- Nb2Si3C5 (P3m1), N substituting for C (site 3 of 5), 1 in 20: BEEF-vdW density of states within about 0.4 eV of the Fermi level 0.353 states/eV per atom
- La2NTe (No. 66), neutral V_Te, 32 atoms per supercell: r2SCAN+D3(BJ)-ATM density of states within about 0.4 eV of the Fermi level 0.564 states/eV per atom
- Nb3Mo3AgAl (No. 146), neutral Nb_Mo, 32 atoms per supercell: vdW-DF2 density of states within about 0.4 eV of the Fermi level 1.083 states/eV per atom
- YRh2PtB (No. 10), Zr_Y, substituted fraction x = 1/6: PBEsol density of states within about 0.4 eV of the Fermi level 0.336 states/eV per atom
- ordered Sn0.1Si0.4Ge0.5 (No. 160): GFN1-xTB (tight binding) density of states within about 0.4 eV of the Fermi level 0.088 states/eV per atom
- Ca2AgCu3Sn4 (No. 115): PBEsol density of states within about 0.4 eV of the Fermi level 0.385 states/eV per atom
- Pd3Ni4Ge4 (No. 44), Si_Ge (9-fold site), substituted fraction x = 1/12: r2SCAN density of states within about 0.4 eV of the Fermi level 0.398 states/eV per atom
- Si11C3 (No. 8): GFN1-xTB (tight binding) density of states within about 0.4 eV of the Fermi level 0.105 states/eV per atom
- TiMo5Al2 (No. 166), neutral V_Al, 32 atoms per supercell: SOGGA11 density of states within about 0.4 eV of the Fermi level 0.787 states/eV per atom
- La6As2SeS3 (C2/m), neutral S vacancy (site 1 of 2), 36-atom cell: PBEsol density of states within about 0.4 eV of the Fermi level 0.514 states/eV per atom
- Fe15PdB8 (No. 44): PBEsol density of states within about 0.4 eV of the Fermi level 0.813 states/eV per atom, spin polarisation near the Fermi level -11.57 %, largest spin moment on one atom 1.926 μB
- Ca2Mg3La (P4/mmm), Sr substituting for La, 1 in 4: HSE06 density of states within about 0.4 eV of the Fermi level 0.764 states/eV per atom
- YZr2Pt9 (P4/mmm), Hf substituting for Zr, 1 in 4: r2SCAN density of states within about 0.4 eV of the Fermi level 0.346 states/eV per atom
- ordered Ba0.5Sr0.5RuO3 (No. 121), Bi_Ru, substituted fraction x = 1/6: r2SCAN-L density of states within about 0.4 eV of the Fermi level 0.311 states/eV per atom, spin polarisation near the Fermi level -47.87 %, net spin moment of the cell 10.9 μB, largest spin moment on one atom 1.774 μB
- TiMoCo6 (No. 123): PBEsol density of states within about 0.4 eV of the Fermi level 1.062 states/eV per atom
- Pt3Cu2Al10 (No. 139): r2SCAN+rVV10 density of states within about 0.4 eV of the Fermi level 0.344 states/eV per atom
- Mg2Rh2Al (No. 127): r2SCAN density of states within about 0.4 eV of the Fermi level 0.257 states/eV per atom
- Mn2CoAl3 (No. 123), neutral Mn_Al (12-fold site), 24 atoms per supercell: vdW-DF2 density of states within about 0.4 eV of the Fermi level 0.648 states/eV per atom, spin polarisation near the Fermi level -10.24 %, net spin moment of the cell 18.93 μB, largest spin moment on one atom 2.244 μB
- WMoRhAl5 (No. 123): optB86b-vdW density of states within about 0.4 eV of the Fermi level 0.669 states/eV per atom
- LaCu2O4 (No. 88), neutral V_O, 28 atoms per supercell: BEEF-vdW density of states within about 0.4 eV of the Fermi level 0.379 states/eV per atom, spin polarisation near the Fermi level 7.91 %, net spin moment of the cell 2.765 μB, largest spin moment on one atom 0.360 μB
- UWB4 (No. 65): AM05 density of states within about 0.4 eV of the Fermi level 0.803 states/eV per atom, spin polarisation near the Fermi level 8.68 %
- L12 MnNi3: PBEsol+SOC density of states within about 0.4 eV of the Fermi level 1.180 states/eV per atom, largest spin moment on one atom 3.166 μB, largest orbital moment on one atom, in size 0.024 μB; vs experiment: ordered moment 3.18 μB (Cu3Au type, ordered, for Mn, 298 K, neutron diffraction)
- Ti4TaAl5 (No. 10), neutral Ti_Al (site 1 of 3), 30 atoms per supercell: PBEsol density of states within about 0.4 eV of the Fermi level 0.842 states/eV per atom
- Zr4CuN2 (No. 11): HSE06 density of states within about 0.4 eV of the Fermi level 0.332 states/eV per atom